When a primary Se recoil in WSe<sub>2</sub> (2H polytype, bonded to 3 W, 150-atom cell at 0 K, at r2SCAN+rVV10's lattice, kicked along [-1 0.24 0.76 0.03], 38° from pointing at a bonded neighbour, on a line that passes 1.0 Å from the Se atom 3.1 Å ahead, one trajectory after a recoil of 27.1 eV) is calculated with r²SCAN molecular dynamics, the time of the highest potential energy is 99.5 fs, the distance of the struck atom from its site (at the highest potential energy) is 3.65 Å, the closest Se-Se approach in the cell is 1.82 Å, the closest Se-W approach in the cell is 1.87 Å and the closest W-W approach in the cell is 2.73 Å.